{"compound": "reaction Hf(HCl)Cp2NCl* → HfCp2NCl* + HCl* on Hf/N-terminated HfN(100)", "method": "harmonic transition-state theory on RPBE//rev-vdW-DF2", "remark": "a reactant or product has no intact minimum", "decadic logarithm of the forward rate coefficient in s⁻¹ at 200 °C": 12.9, "decadic logarithm of the forward rate coefficient in s⁻¹ at 300 °C": 12.8, "decadic logarithm of the forward rate coefficient in s⁻¹ at 400 °C": 12.8}
{"compound": "loss of one Cl atom from adsorbed RhCl2 to the Rh(211) surface, leaving RhCl* and Cl*, at a phosphorus precoverage of 3.7 atoms per nm²", "system": "cell cross-section 1.07 nm^2", "method": "harmonic transition-state theory on r2SCAN+rVV10//rev-vdW-DF2", "remark": "the same calculation in rev-vdW-DF2 missed its lab check on clean surfaces' barriers; the slab's lower magnetic state isn't used", "decadic logarithm of the forward rate coefficient in s⁻¹ at 200 °C": 12.3, "decadic logarithm of the forward rate coefficient in s⁻¹ at 300 °C": 12.3, "decadic logarithm of the forward rate coefficient in s⁻¹ at 400 °C": 12.3, "300 °C reverse rate constant per site at unit coverages, log10(k/s⁻¹)": 8.5}
{"compound": "TiSi2(131) surface step SiBrCl3(ad) → SiBrCl2(ad) + Cl(ad) (Strukturbericht C54, Si/Ti-terminated, cell edges a < b < c)", "method": "harmonic transition-state theory on r2SCAN+rVV10//rev-vdW-DF2", "remark": "the same calculation in rev-vdW-DF2 missed its lab check on barriers", "decadic logarithm of the forward rate coefficient in s⁻¹ at 200 °C": 11.5, "decadic logarithm of the forward rate coefficient in s⁻¹ at 300 °C": 11.7, "decadic logarithm of the forward rate coefficient in s⁻¹ at 400 °C": 11.9, "300 °C reverse rate constant per site at unit coverages, log10(k/s⁻¹)": -10.7, "reactive sticking coefficient at 300 °C (log10)": 0.0}
{"compound": "the reaction Co(acac)3* → Co(CH3C(O)CHC(CH2)O)(acac)2* + H* on Co/Si-terminated CoSi(100) precovered with 3.8 I per nm²", "system": "1.56 nm² cell, acac: acetylacetonate", "method": "harmonic transition-state theory on RPBE//rev-vdW-DF2", "remark": "the search may have missed a lower arrangement of the layer; may be too fast, as any rise to the separated fragments isn't counted; the reactant is unbound in this method, so this means little", "decadic logarithm of the forward rate coefficient in s⁻¹ at 200 °C": 1.6, "decadic logarithm of the forward rate coefficient in s⁻¹ at 300 °C": 3.7, "decadic logarithm of the forward rate coefficient in s⁻¹ at 400 °C": 5.1}
{"compound": "reaction Ru(C6H6)(chd)* + O* → Ru(cyclo[CCHCHCHCHCH])(chd)* + OH* on Ru(10-11)", "system": "chd: 1,3-cyclohexadiene", "method": "harmonic transition-state theory on r2SCAN+rVV10//rev-vdW-DF2", "remark": "the same calculation in rev-vdW-DF2 missed its lab check on barriers", "base-10 logarithm of the per-site forward rate constant in s⁻¹ at 200 °C and unit coverages": -0.2, "base-10 logarithm of the per-site forward rate constant in s⁻¹ at 300 °C and unit coverages": 2.1, "base-10 logarithm of the per-site forward rate constant in s⁻¹ at 400 °C and unit coverages": 3.8}
{"compound": "reaction Si3H8* → SiH3SiH2* + SiH3* on Ni/Si-terminated NiSi(111) precovered with 1.9 dmap per nm²", "system": "1.54 nm² cell, dmap: 1-dimethylamino-2-propoxide", "method": "harmonic transition-state theory on rev-vdW-DF2", "remark": "this method missed its lab check on clean surfaces' barriers; an adsorbed state may be short-lived; it may split as it lands; the layer has a lower arrangement that the search missed; getting through the layer probably has a higher barrier; only an estimate, as no saddle converged", "decadic logarithm of the forward rate coefficient in s⁻¹ at 200 °C": 4.6, "decadic logarithm of the forward rate coefficient in s⁻¹ at 300 °C": 5.6, "decadic logarithm of the forward rate coefficient in s⁻¹ at 400 °C": 6.3}
{"compound": "loss of one H atom from adsorbed AlH3 to the surface, forming AlH2* and H*, on Al-terminated Ni2Al3(10-11)", "method": "harmonic transition-state theory on optB88-vdW//rev-vdW-DF2", "remark": "the same calculation in rev-vdW-DF2 missed its lab check on barriers", "decadic logarithm of the forward rate coefficient in s⁻¹ at 200 °C": 9.9, "decadic logarithm of the forward rate coefficient in s⁻¹ at 300 °C": 10.7, "decadic logarithm of the forward rate coefficient in s⁻¹ at 400 °C": 11.2, "300 °C reverse rate constant per site at unit coverages, log10(k/s⁻¹)": 9.8, "reactive sticking coefficient at 300 °C (log10)": 0.0}
{"compound": "CH3CH2I* → CH2CH2I* + H* on Ir(111) at a MeCp precoverage of 1.9 nm⁻²", "system": "cell cross-section 1.61 nm^2", "method": "harmonic transition-state theory on optB88-vdW//rev-vdW-DF2", "remark": "the same calculation in rev-vdW-DF2 missed its lab check on clean surfaces' barriers; further bonds break past the saddle", "decadic logarithm of the forward rate coefficient in s⁻¹ at 200 °C": 8.7, "decadic logarithm of the forward rate coefficient in s⁻¹ at 300 °C": 9.4, "decadic logarithm of the forward rate coefficient in s⁻¹ at 400 °C": 9.9, "300 °C reverse rate constant per site at unit coverages, log10(k/s⁻¹)": 9.8}
{"compound": "the reaction MoCp2* + H* → Mo(Cp)* + CpH* on Si-terminated Mo5Si3(110)", "method": "harmonic transition-state theory on r2SCAN+rVV10//rev-vdW-DF2", "remark": "the same calculation in rev-vdW-DF2 missed its lab check on barriers; the saddle is only one stage's, and another may be higher; the barrier may be far too high, as the path may not begin at the reactant's lowest pose; DFT didn't follow the whole path; the saddle is mainly another motion than the bond's breaking", "base-10 logarithm of the per-site forward rate constant in s⁻¹ at 200 °C and unit coverages": -11.7, "base-10 logarithm of the per-site forward rate constant in s⁻¹ at 300 °C and unit coverages": -7.5, "base-10 logarithm of the per-site forward rate constant in s⁻¹ at 400 °C and unit coverages": -4.5, "300 °C reverse rate constant per site at unit coverages, log10(k/s⁻¹)": -14.1}
{"compound": "the reaction CH2CHCH* → CH2CHC* + H* on Pt(111)", "method": "harmonic transition-state theory on rev-vdW-DF2", "remark": "this method missed its lab check on barriers", "decadic logarithm of the forward rate coefficient in s⁻¹ at 200 °C": 9.1, "decadic logarithm of the forward rate coefficient in s⁻¹ at 300 °C": 9.9, "decadic logarithm of the forward rate coefficient in s⁻¹ at 400 °C": 10.4, "300 °C reverse rate constant per site at unit coverages, log10(k/s⁻¹)": 7.6}
{"compound": "reaction iPr-dad* → CH3CH(CH2)NCHCHNCH(CH3)CH3* + H* on Al-terminated NiAl(100)", "system": "iPr-dad: 1,4-diisopropyl-1,4-diazabutadiene", "method": "harmonic transition-state theory on RPBE//rev-vdW-DF2", "decadic logarithm of the forward rate coefficient in s⁻¹ at 200 °C": -0.6, "decadic logarithm of the forward rate coefficient in s⁻¹ at 300 °C": 1.7, "decadic logarithm of the forward rate coefficient in s⁻¹ at 400 °C": 3.4, "300 °C reverse rate constant per site at unit coverages, log10(k/s⁻¹)": -3.3, "reactive sticking coefficient at 300 °C (log10)": -0.3}
{"compound": "dissociation of adsorbed HCOOH into adsorbed COOH and H on C6H6-precovered Mo(321) (1.2 C6H6 per nm²)", "system": "cell cross-section 1.67 nm^2", "method": "harmonic transition-state theory on r2SCAN+rVV10//rev-vdW-DF2", "remark": "the same calculation in rev-vdW-DF2 missed its lab check on clean surfaces' barriers", "decadic logarithm of the forward rate coefficient in s⁻¹ at 200 °C": 10.8, "decadic logarithm of the forward rate coefficient in s⁻¹ at 300 °C": 11.2, "decadic logarithm of the forward rate coefficient in s⁻¹ at 400 °C": 11.4, "300 °C reverse rate constant per site at unit coverages, log10(k/s⁻¹)": 4.1}
{"compound": "loss of SiH3 from adsorbed SiH3N(CH3)2, giving N(CH3)2* and SiH3*, on Si-terminated NbSi2(10-12) already carrying 3.9 CH3O per nm²", "system": "cell cross-section 1.53 nm^2", "method": "harmonic transition-state theory on rev-vdW-DF2", "remark": "this method missed its lab check on clean surfaces' barriers; an adsorbed state may be short-lived; only an estimate, as no saddle converged; may be too fast, as any rise to the separated fragments isn't counted; further bonds break past the saddle", "decadic logarithm of the forward rate coefficient in s⁻¹ at 200 °C": 11.7, "decadic logarithm of the forward rate coefficient in s⁻¹ at 300 °C": 11.9, "decadic logarithm of the forward rate coefficient in s⁻¹ at 400 °C": 12.0}
{"compound": "reaction cyclo[CH2CH2CH2CH2CH2]* → cyclo[CH2CH2CH2CH2CH]* + H* on Mo/Si-terminated tetragonal MoSi2(110)", "method": "harmonic transition-state theory on rev-vdW-DF2", "remark": "this method missed its lab check on barriers", "decadic logarithm of the forward rate coefficient in s⁻¹ at 200 °C": 3.1, "decadic logarithm of the forward rate coefficient in s⁻¹ at 300 °C": 4.7, "decadic logarithm of the forward rate coefficient in s⁻¹ at 400 °C": 5.8, "300 °C reverse rate constant per site at unit coverages, log10(k/s⁻¹)": 7.1, "reactive sticking coefficient at 300 °C (log10)": -6.1}
{"compound": "the reaction AlH(CH3)2* → AlH(CH3)* + CH3* on Al-terminated Al3Ti(110) precovered with 8.6 Br per nm²", "system": "1.4 nm² cell", "method": "harmonic transition-state theory on optB88-vdW//rev-vdW-DF2", "remark": "the same calculation in rev-vdW-DF2 missed its lab check on clean surfaces' barriers; the surface itself rearranges; the layer rearranges into a lower form than its reference; an adsorbed state may be short-lived; the layer has a lower arrangement that the search missed; the barrier may be far too high, as the path may not begin at the reactant's lowest pose; counts from the reactant's rearranged layer; may include a further rebuilding of the surface; only an estimate, as no saddle converged", "decadic logarithm of the forward rate coefficient in s⁻¹ at 200 °C": -4.5, "decadic logarithm of the forward rate coefficient in s⁻¹ at 300 °C": -1.8, "decadic logarithm of the forward rate coefficient in s⁻¹ at 400 °C": 0.1}
{"compound": "Al(C2H5)3(ads) → Al(C2H5)2(ads) + C2H5(ads) on RhAl(110) (Al/Rh termination, Al precoverage 15.8 nm⁻²)", "system": "cell cross-section 1.01 nm^2", "method": "harmonic transition-state theory on optB88-vdW//rev-vdW-DF2", "remark": "the same calculation in rev-vdW-DF2 missed its lab check on clean surfaces' barriers; the surface itself rearranges; may be too fast, as any rise to the separated fragments isn't counted", "decadic logarithm of the forward rate coefficient in s⁻¹ at 200 °C": 12.8, "decadic logarithm of the forward rate coefficient in s⁻¹ at 300 °C": 12.8, "decadic logarithm of the forward rate coefficient in s⁻¹ at 400 °C": 12.8, "reactive sticking coefficient at 300 °C (log10)": 0.0}
{"compound": "reaction O2* → 2 O* on Si-terminated HfSi(210) (axes b < c < a)", "method": "harmonic transition-state theory on RPBE//rev-vdW-DF2", "remark": "it probably has a faster way to split; the saddle is mainly another motion than the bond's breaking", "decadic logarithm of the forward rate coefficient in s⁻¹ at 200 °C": 12.2, "decadic logarithm of the forward rate coefficient in s⁻¹ at 300 °C": 12.2, "decadic logarithm of the forward rate coefficient in s⁻¹ at 400 °C": 12.3, "300 °C reverse rate constant per site at unit coverages, log10(k/s⁻¹)": -32.8, "reactive sticking coefficient at 300 °C (log10)": 0.0}
{"compound": "CHNH* → HCN* + H* on Al/Ru-terminated RuAl(110)", "method": "harmonic transition-state theory on rev-vdW-DF2", "remark": "this method missed its lab check on barriers", "decadic logarithm of the forward rate coefficient in s⁻¹ at 200 °C": 2.2, "decadic logarithm of the forward rate coefficient in s⁻¹ at 300 °C": 4.2, "decadic logarithm of the forward rate coefficient in s⁻¹ at 400 °C": 5.6, "300 °C reverse rate constant per site at unit coverages, log10(k/s⁻¹)": -0.1}
{"compound": "the reaction SiH3CH3* → CH3* + SiH3* on Si-terminated tetragonal WSi2(112) precovered with 4.0 N(CH3)2 per nm²", "system": "1.24 nm² cell", "method": "harmonic transition-state theory on rev-vdW-DF2", "remark": "this method missed its lab check on clean surfaces' barriers; the barrier may be too low, as DFT didn't follow the whole path", "decadic logarithm of the forward rate coefficient in s⁻¹ at 200 °C": -5.6, "decadic logarithm of the forward rate coefficient in s⁻¹ at 300 °C": -2.3, "decadic logarithm of the forward rate coefficient in s⁻¹ at 400 °C": 0.0, "300 °C reverse rate constant per site at unit coverages, log10(k/s⁻¹)": -4.5, "log10 of the reactive sticking probability at 300 °C, assuming no blocking by the layer": -15.1}
{"compound": "the reaction SiH3N(CH3)2* → SiH2N(CH3)2* + H* on Si-terminated CoSi2(111) precovered with 0.7 iPr-dad per nm²", "system": "1.49 nm² cell, iPr-dad: 1,4-diisopropyl-1,4-diazabutadiene", "method": "harmonic transition-state theory on rev-vdW-DF2", "remark": "this method missed its lab check on clean surfaces' barriers; it may split as it lands; the saddle is mainly another motion than the bond's breaking; may be too fast, as any rise to the separated fragments isn't counted", "decadic logarithm of the forward rate coefficient in s⁻¹ at 200 °C": 7.3, "decadic logarithm of the forward rate coefficient in s⁻¹ at 300 °C": 8.2, "decadic logarithm of the forward rate coefficient in s⁻¹ at 400 °C": 8.8}
{"compound": "reaction Al(CH3CH(CH2)CH3)3Br* + ZrBr3* → Al(CH3CH(CH2)CH3)2Br* + Zr(CH3CH(CH2)CH3)Br3* on Al-terminated D023-ZrAl3(110)", "method": "harmonic transition-state theory on r2SCAN+rVV10//rev-vdW-DF2", "remark": "the same calculation in rev-vdW-DF2 missed its lab check on barriers", "base-10 logarithm of the per-site forward rate constant in s⁻¹ at 200 °C and unit coverages": 4.8, "base-10 logarithm of the per-site forward rate constant in s⁻¹ at 300 °C and unit coverages": 6.1, "base-10 logarithm of the per-site forward rate constant in s⁻¹ at 400 °C and unit coverages": 7.0, "300 °C reverse rate constant per site at unit coverages, log10(k/s⁻¹)": -2.3}
{"compound": "the reaction Ti(CH3)Cl2* → TiCl2* + CH3* on Si/Ti-terminated Ti5Si3(0001)", "method": "harmonic transition-state theory on RPBE//rev-vdW-DF2", "remark": "the program warned about an electronic state", "decadic logarithm of the forward rate coefficient in s⁻¹ at 200 °C": 4.7, "decadic logarithm of the forward rate coefficient in s⁻¹ at 300 °C": 6.0, "decadic logarithm of the forward rate coefficient in s⁻¹ at 400 °C": 6.9, "300 °C reverse rate constant per site at unit coverages, log10(k/s⁻¹)": 2.5}
{"compound": "HCHO* → HCO* + H* on θ-CuAl2(101) (Al/Cu-terminated)", "method": "harmonic transition-state theory on rev-vdW-DF2", "remark": "this method missed its lab check on barriers", "decadic logarithm of the forward rate coefficient in s⁻¹ at 200 °C": 3.5, "decadic logarithm of the forward rate coefficient in s⁻¹ at 300 °C": 5.2, "decadic logarithm of the forward rate coefficient in s⁻¹ at 400 °C": 6.4, "reactive sticking coefficient at 300 °C (log10)": 0.0}
{"compound": "surface reaction PH2* → PH* + H* over η2-CuAl(001) (Al/Cu termination, b < c < a setting)", "method": "harmonic transition-state theory on rev-vdW-DF2", "remark": "this method missed its lab check on barriers", "decadic logarithm of the forward rate coefficient in s⁻¹ at 200 °C": 4.3, "decadic logarithm of the forward rate coefficient in s⁻¹ at 300 °C": 5.9, "decadic logarithm of the forward rate coefficient in s⁻¹ at 400 °C": 7.0, "300 °C reverse rate constant per site at unit coverages, log10(k/s⁻¹)": 5.0}
{"compound": "the reaction CH3* → CH2* + H* on Si-terminated NiSi2(111) precovered with 3.5 CH3 per nm²", "system": "1.15 nm² cell", "method": "harmonic transition-state theory on r2SCAN+rVV10//rev-vdW-DF2", "remark": "the same calculation in rev-vdW-DF2 missed its lab check on clean surfaces' barriers", "decadic logarithm of the forward rate coefficient in s⁻¹ at 200 °C": -4.0, "decadic logarithm of the forward rate coefficient in s⁻¹ at 300 °C": -1.2, "decadic logarithm of the forward rate coefficient in s⁻¹ at 400 °C": 0.8, "300 °C reverse rate constant per site at unit coverages, log10(k/s⁻¹)": 6.2}
{"compound": "the reaction HCl* → Cl* + H* on Si-terminated PtSi(011) (axes b < a < c) precovered with 10.1 F per nm²", "system": "1.58 nm² cell", "method": "harmonic transition-state theory on r2SCAN+rVV10//rev-vdW-DF2", "remark": "the same calculation in rev-vdW-DF2 missed its lab check on clean surfaces' barriers; the surface itself rearranges; the layer rearranges into a lower form than its reference; an adsorbed state may be short-lived; the layer has a lower arrangement that the search missed; the barrier may be far too high, as the path may not begin at the reactant's lowest pose; counts from the reactant's rearranged layer; the top may be too high, as its layer is in a higher form than the reactant's; may include a further rebuilding of the surface; the saddle is mainly another motion than the bond's breaking", "decadic logarithm of the forward rate coefficient in s⁻¹ at 200 °C": 6.0, "decadic logarithm of the forward rate coefficient in s⁻¹ at 300 °C": 6.8, "decadic logarithm of the forward rate coefficient in s⁻¹ at 400 °C": 7.4}
{"compound": "reaction CuO(iPr-amd)* → CuO* + iPr-amd* on Cu(111)", "system": "iPr-amd: N,N'-diisopropylacetamidinate", "method": "harmonic transition-state theory on rev-vdW-DF2", "remark": "this method missed its lab check on barriers; the saddle has no imaginary mode on a rigid slab", "decadic logarithm of the forward rate coefficient in s⁻¹ at 200 °C": 3.6, "decadic logarithm of the forward rate coefficient in s⁻¹ at 300 °C": 5.2, "decadic logarithm of the forward rate coefficient in s⁻¹ at 400 °C": 6.3, "300 °C reverse rate constant per site at unit coverages, log10(k/s⁻¹)": 11.2}
{"compound": "reaction Zr(CH3)2Cp2* + H* → Zr(CH3)2(Cp)* + CpH* on Si-terminated ZrSi2(021) (axes c < a < b)", "method": "harmonic transition-state theory on rev-vdW-DF2", "remark": "this method missed its lab check on barriers; the saddle is only one stage's, and another may be higher; a much lower path may exist; DFT didn't follow the whole path", "base-10 logarithm of the per-site forward rate constant in s⁻¹ at 200 °C and unit coverages": -11.9, "base-10 logarithm of the per-site forward rate constant in s⁻¹ at 300 °C and unit coverages": -7.5, "base-10 logarithm of the per-site forward rate constant in s⁻¹ at 400 °C and unit coverages": -4.4, "300 °C reverse rate constant per site at unit coverages, log10(k/s⁻¹)": -9.2}
{"compound": "the reaction Al(C2H5)3* → Al(C2H5)2* + C2H5* on Al-terminated Al3Ta(110) precovered with 7.2 Cl per nm²", "system": "1.4 nm² cell", "method": "harmonic transition-state theory on optB88-vdW//rev-vdW-DF2", "remark": "the same calculation in rev-vdW-DF2 missed its lab check on clean surfaces' barriers; the surface itself rearranges; the layer rearranges into a lower form than its reference; the barrier may be far too high, as the path may not begin at the reactant's lowest pose; counts from the reactant's rearranged layer; the top may be too high, as its layer is in a higher form than the reactant's; may include a further rebuilding of the surface; may be too fast, as any rise to the separated fragments isn't counted", "decadic logarithm of the forward rate coefficient in s⁻¹ at 200 °C": 4.6, "decadic logarithm of the forward rate coefficient in s⁻¹ at 300 °C": 5.8, "decadic logarithm of the forward rate coefficient in s⁻¹ at 400 °C": 6.6}